compound	symmetry	case	functional	remark	result
Ti4Si3O	Cmmm	-	PBEsol	-	volume 14 Å³/atom
Zr2TiCo3Cu6	Cmcm	-	MS-PBEl	doubtful: it includes the strain energy of another functional's geometry	energy of formation -0.1 eV/atom
ScInSe2	R-3m	-	r2SCAN	-	hole mass (harmonic mean over directions) 0.207 m_e; shear modulus (Hill average) 26.66 GPa; Young's modulus (Hill average) 66.92 GPa; elastic constant C11 84.94 GPa; elastic constant C12 23.42 GPa
ZrFeCo4	F-43m	-3.6% biaxial strain in the (001) plane	r2SCAN	-	net moment 1.4 μB/atom